Simulation summary

r2SCAN meta-GGA gives LaAg2Sn2 [P4/nmm] a mean Bader atomic volume of lanthanum of 25.2 Å³, a mean Bader atomic volume of silver of 22.7 Å³ and a mean Bader atomic volume of tin of 26.3 Å³.